Simulation summary

compound, symmetry, system, theory, work function φ [eV]
Nb-Ni compound NbNi₃, #59, "(001) surface plane, film thickness 9.0 Å", HSE06, 4.26